Simulation summary

## rhombohedral Sb₂Te₃ (No. 166)
r2SCAN+rVV10 results
thermal expansion at 300 K (a): 15.1 ppm/K
thermal expansion at 300 K (b): 15.1 ppm/K
thermal expansion at 300 K (c): 15.4 ppm/K

## Hf₂Ge (No. 140)
DFT-r2SCAN results
thermal expansion at 300 K (a): 5.9 ppm/K
thermal expansion at 300 K (b): 5.9 ppm/K
thermal expansion at 300 K (c): 11.1 ppm/K

## ordered Ga₀.₇₅Al₀.₂₅N (No. 8)
DFT-r2SCAN results
thermal expansion at 300 K (a): 3.8 ppm/K
thermal expansion at 300 K (b): 3.7 ppm/K
thermal expansion at 300 K (c): 3.8 ppm/K

## hcp Co (No. 194)
DFT-r2SCAN results
thermal expansion at 300 K (a): 12.4 ppm/K
thermal expansion at 300 K (b): 12.4 ppm/K
thermal expansion at 300 K (c): 22.0 ppm/K
experiment: linear thermal expansion coefficient = 12 10⁻⁶/K (hexagonal, in the basal plane, 298 K, measured at 60 C, reduced to room temperature), linear thermal expansion coefficient = 14 10⁻⁶/K (hcp (A3), along c)

## α-Zn₂V₂O₇
DFT-r2SCAN results
thermal expansion at 300 K (a): 1.0 ppm/K
thermal expansion at 300 K (b): 5.4 ppm/K
thermal expansion at 300 K (c): 1.7 ppm/K

## alpha-quartz SiO2 (P3221)
DFT-r2SCAN results
thermal expansion at 300 K (a): 9.2 ppm/K
thermal expansion at 300 K (b): 9.2 ppm/K
thermal expansion at 300 K (c): 5.8 ppm/K
experiment: linear thermal expansion coefficient = 14.2 10⁻⁶/K (low quartz, in the basal plane, 273 to 393 K), linear thermal expansion coefficient = 7.97 10⁻⁶/K (α-quartz, single crystal, along c)

## BaZn₂(BO₃)₂ (No. 19)
DFT-r2SCAN results
thermal expansion at 300 K (a): 7.0 ppm/K
thermal expansion at 300 K (b): 8.4 ppm/K
thermal expansion at 300 K (c): 7.6 ppm/K

## wurtzite GaAs
DFT-r2SCAN results
thermal expansion at 300 K (a): 6.4 ppm/K
thermal expansion at 300 K (b): 6.4 ppm/K
thermal expansion at 300 K (c): 6.6 ppm/K
experiment: GaAs (F-43m): linear thermal expansion coefficient = 5.7 10⁻⁶/K (rounded guide value), linear thermal expansion coefficient = 5.7 10⁻⁶/K (293 to 473 K)

## GeSe2 (Fdd2)
r2SCAN+rVV10 results
thermal expansion at 300 K (a): 11.4 ppm/K
thermal expansion at 300 K (b): 9.2 ppm/K
thermal expansion at 300 K (c): 14.4 ppm/K
experiment: GeSe2 (amorphous): linear thermal expansion coefficient = 16 10⁻⁶/K (300 to 500 K, glass, below Tg)

## tetragonal Nb₄N₃
DFT-r2SCAN results
thermal expansion at 300 K (a): 6.0 ppm/K
thermal expansion at 300 K (b): 6.0 ppm/K
thermal expansion at 300 K (c): 8.9 ppm/K

## α-rhombohedral B
DFT-r2SCAN results
thermal expansion at 300 K (a): 3.7 ppm/K
thermal expansion at 300 K (b): 3.7 ppm/K
thermal expansion at 300 K (c): 3.2 ppm/K
experiment: B (phase not stated): linear thermal expansion coefficient = 4.8 10⁻⁶/K (polycrystal, 298 to 573 K), linear thermal expansion coefficient = 5 10⁻⁶/K (296 K, boron fibre, density 2.4 g/cm3)

## CaCdGe (No. 189)
DFT-r2SCAN results
thermal expansion at 300 K (a): 17.9 ppm/K
thermal expansion at 300 K (b): 17.9 ppm/K
thermal expansion at 300 K (c): 17.7 ppm/K